Simulation summary

crystal, symmetry, system, functional, remark, average DOS within approximately ±0.4 eV of the Fermi level [states/eV per atom]
Hf2TiTe6, P-3m1, "neutral Ti vacancy defect, 36-atom host supercell", HSE06+D3(BJ), "doubtful: the run may have ended in a false, metastable or unconverged electronic or spin state", 0.228